Simulation summary

monoclinic HfO2, Y–Li defect pair (Y_Hf–Li_i)
functional: DFT-HSE06
remark: some electrons of Y_Hf–Li_i(-2) may be the host's own; some electrons of Li_i(-1) may be the host's own
E_bind for Fermi level at the conduction band minimum (> 0 is attractive): -0.07 eV